Calculated properties

PBE+D3(BJ) predicts that WMo2ReS8 (tungsten molybdenum rhenium sulfide) [P3m1] (+2% biaxial strain in the (0001) plane) has a magnetic moment per atom of 0.05 μ_B/atom.
PBEsol gives InAlBN3 [P3m1] (remark: doubtful: it includes the strain energy of another functional's geometry) a heat of formation of -0.42 eV per atom.